{"compound": "hydroxylated bixbyite Y2O3(111), with 3.1 bridging OH per nm²", "system": "surface Y atom (bonded to 5 O, and to Cl of the adsorbate; 1.5 Å below the adsorbate-free surface's top heavy atom; one of 3 alike) beside the adsorbed product of the step O-H* + TiCl4 → O-TiCl3* + HCl, coverage 0.52 per nm²", "method": "PBEsol ΔSCF on r2SCAN+rVV10 geometries", "remark": "its lab check passed, but had no case like this; its calibration, in a metal, may not carry over; the product may have lower forms; less sure for a transition metal in a compound", "Y 3d5/2 BE (vs. E_vac of the adsorbate-free surface, one-point calibration to experiment) [eV]": 160.21}
{"compound": "6-cation-layer α-Al2O3(11-20) slab (corundum, R-3c) in vacuum", "system": "indexed on a 4.8 × 4.8 × 13.0 Å cell, with 1 × (O replaced by 2 Cl) on each face per 36 Å² cell", "method": "r2SCAN+rVV10", "remark": "not checked against measurements; the k-mesh can miss a band edge", "mean ionization potential (IP) of the top and bottom surfaces [eV]": 7.54, "electron affinity E_vac − E_C (avg. of both sides) [eV]": 2.07, "theoretical bandgap (counting any surface states) [eV]": 5.5}
{"compound": "Ge(100)-(2×1), with one H on each dimer atom", "system": "C atom (in C6H18N3Zr; bonded to 3 H and N; one of 6 alike) of the adsorbed product of the step Ge-H* + Zr(NMe2)4 → Ge-Zr(NMe2)3* + HNMe2, coverage 0.78 per nm²", "method": "PBEsol ΔSCF on r2SCAN+rVV10 geometries", "remark": "its lab check passed, but had no case like this; the product may have lower forms", "C 1s BE (vs. E_vac of the adsorbate-free surface, one-point calibration to experiment) [eV]": 290.89}
{"compound": "fluorinated monoclinic HfO2(-111), with 18.3 F per nm²", "system": "one impact of a neutral 25 eV Ar atom, incident at 75° from the normal, on a line that passes 0.66 Å from F 1.8 Å above the top and 1.29 Å from F 1.0 Å above the top, slab at 0 K, depths below the host's highest atom, negative above it", "method": "r2SCAN molecular dynamics", "remark": "one trajectory, not a mean", "E_kin,slab(t = 167.7 fs) [eV]": 4.13, "E_kin,slab(t = 209.7 fs) [eV]": 3.15}
{"compound": "InAl7N8 (indium aluminum nitride)", "space_group": "Cm", "system": "Pd substituting for Al (Pd_Al), an ordered alloy, on the 2a site with 4 N neighbours at a mean 1.91 Å", "method": "HSE06", "shortest Pd–N bond length, q = -2 [Å]": 2.18, "Pd dopant offset from the lattice site at q = -2 [Å]": 0.10, "shortest Pd–N bond length, q = -3 [Å]": 2.21, "Pd dopant offset from the lattice site at q = -3 [Å]": 0.45}
{"compound": "C", "space_group": "Fd-3m", "system": "substitutional O on the C site at the interstitial-type Frank partial dislocation, Burgers vector 1/3⟨111⟩, line along ⟨110⟩, fault plane (111), core structure: 5/7 ring, with every atom fourfold, one defect per 10.1 Å of line", "method": "r²SCAN", "remark": "this method missed its lab check in Si", "defect–dislocation binding energy at E_F = E_V + 0.14 eV, positive for attraction [eV]": 4.18, "defect–dislocation binding energy at E_F = E_V + 3.3 eV, positive for attraction [eV]": 5.22}
{"compound": "N-vacancy defect near the interface between Si3N4 and GaN(1-100)", "system": "6.3 Å into the GaN from interface 2, at a site bonded to 4 Ga", "method": "HSE06", "remark": "one site in one model; this method missed its lab check", "Fermi contact coupling of 69Ga at the atom carrying the most spin, charge state 0 [MHz]": 859.3}
{"compound": "4H-SiC", "system": "Pt substituting for Si (Pt_Si), 4H polytype, charge -1, spin 3/2, on the hexagonal site of Si, about C3v symmetry, nucleus: Pt with 4 C at 2.07 to 2.09 Å, part of the defect and with the most spin", "method": "PBEsol on HSE06 geometries", "remark": "transition-metal guests' couplings missed their lab check; the orbital term is left out, and may be large", "axial hyperfine parameter b for platinum-195 (defined by A∥ = a + 2b) [MHz]": -5.58}
{"compound": "free-standing (001) slab of polar orthorhombic (Pca21) ZrO2 with 6 cation layers", "system": "polar axis c, 1×2 cell, with 2 × (OH⁻ added on the positive face and H⁺ added on the negative face), doped with 1 Ca for Zr and 1 O vacancy per 53 Å² cell, dopants in the outermost cation layer at the polarization's negative face", "method": "one-shot HSE06 on r2SCAN+rVV10 orbitals and geometries", "remark": "the same calculation in r2SCAN+rVV10 missed its lab check; includes a lasting rearrangement of the host; includes a rearrangement of a face with the dopants in the middle", "E(Ca at site) − E(Ca at mid-film), negative if favorable [eV per Ca]": -0.668}
{"compound": "rutile TiO2", "system": "vanadium substituting for Ti, net spin 0 μB at charge +1 and 1 μB at charge 0", "method": "r2SCAN + one-dimensional multiphonon theory with HSE06 coupling", "remark": "depends on the cell's size; the host also self-traps holes; other routes probably dominate; depends on where the coupling is taken; such values missed their lab check badly, and real capture can be far faster", "hole capture cross-section σ_p at 300 K via direct multiphonon emission, defect charge q = 0 before capture [cm²]": 5.9e-17}
{"compound": "ZrO2 (polar orthorhombic, No. 29) doped with Mg and Mo on 6.25% and 6.25% of the cation sites respectively", "system": "stress-free, one quasi-random Zr28Mg2Mo2O64 cell, uniform polarization reversal through the tetragonal structure", "method": "r2SCAN+rVV10", "average relative displacement of anions and cations on polarization reversal [Å]": 0.553, "path-averaged effective charge of an anion [e]": -2.00}
{"compound": "a-Ga-Zn-O (cation ratio Ga:Zn = 1:2)", "system": "Zn atom (bonded to 3 O and 1 H; to 4 O without the defect; 1.94 Å from the defect) at an O vacancy holding one H (charge -1; as H on metal; the missing O was bonded to 1 Ga and 3 Zn; nearest metals Ga at 1.8 Å, Zn at 2.1 Å, Zn at 2.2 Å, Zn at 2.8 Å and Zn at 3.2 Å)", "method": "r²SCAN", "remark": "such values missed their lab check; a learned potential made the glass; metals trap two of the electrons, and in HSE06 such forms are almost never as stable as charge +1", "⁶⁷Zn quadrupole coupling C_Q (eQV_zz/h) [MHz]": 37.6, "quadrupolar asymmetry parameter η_Q": 0.68}